DFT results

Within revPBE, NbVO₄ [Cmmm] is found to have a D(EF) of 0.509 states/eV per atom, a spin polarization near the Fermi level of 82.04 % and a largest on-site spin moment of 1.374 μB.
Within r2SCAN meta-GGA, ordered Sn₀.₂₅Si₀.₇₅ [P4̄m2] (remark: without LO-TO splitting) is found to have a highest-frequency Γ mode without LO–TO splitting of 458 cm⁻¹.
Within DFT (PBEsol), Mn3Ni2Si [Fd-3m] (+1% biaxial strain in the (001) plane) is found to have a crystallographic density Dx of 7.007 g/cm³, an avg. NN distance rNN of 2.376 Å, a minimum first-shell distance around Si of 2.293 Å, a maximum first-shell Si–neighbour separation r_max of 2.311 Å and an εzz (z normal to the (001) plane) of -0.716 %.
Within DFT-LDA, ordered In₀.₅Ga₀.₅Se₀.₅Te₀.₅ [R3m] ((0001) in-plane biaxial strain of -3%) is found to have an atomic volume of 27.8 Å3/atom.